Simulation summary

When Tl$_2$Ba$_3$O$_6$(100) in I4/mmm, tetragonal is calculated with DFT-r2SCAN, the work function φ is 3.91 eV.

When the (0001) surface of Ti3SnN2 in P63/mmc is calculated with DFT-r2SCAN, the work function φ is 4.91 eV.

We ran DFT-r2SCAN on CoPt(0001) in P6$_3$/mmc, hexagonal and found that its work function φ is 4.95 eV.

When Ti$_4$NbOs(110) in C2/m, monoclinic is calculated with DFT-r2SCAN, the work function φ is 3.61 eV.

When the (10-11) surface of MgTiTa2N4 in P-3m1 is calculated with DFT-r2SCAN, the work function φ is 3.76 eV.

When Ti$_2$GaAl$_4$Si(011) in Cmmm, orthorhombic is calculated with DFT-PBEsol, the work function φ is 4.24 eV.

When Cu$_7$O$_8$(100) in C2/m, monoclinic is calculated with r²SCAN+U+rVV10, the work function φ is 6.54 eV.

When NiAuAl(110) in P4/nmm, tetragonal (non-spin-polarized) is calculated with r²SCAN+rVV10, the work function φ is 4.89 eV.

We ran DFT-r2SCAN on Co$_9$Ge$_2$Si(123) in Immm, orthorhombic and found that its work function φ is 4.88 eV.

When the (111) surface of LaCrSi2 in Cmcm is calculated with DFT-r2SCAN, the work function φ is 3.48 eV.

We ran DFT-r2SCAN on C14 CeOs$_2$(10-11) in P6$_3$/mmc, hexagonal and found that its work function φ is 3.16 eV.

When the (10-11) surface of LaNi2 in P63/mmc (no spin) is calculated with DFT-r2SCAN, the work function φ is 2.49 eV.

When PdGe$_{64}$(02-21) in R-3m, rhombohedral is calculated with DFT-r2SCAN, the work function φ is 4.89 eV.

When the (101) surface of CaRh3Ge2 in Imma is calculated with DFT-r2SCAN, the work function φ is 4.48 eV.

When the (0001) surface of In3Te2 in P-3m1 is calculated with r²SCAN+rVV10, the work function φ is 5.24 eV.

We ran DFT-r2SCAN on the (112) surface of La2AcNi6B6C3 in I4/mmm (no spin) and found that its work function φ is 3.19 eV.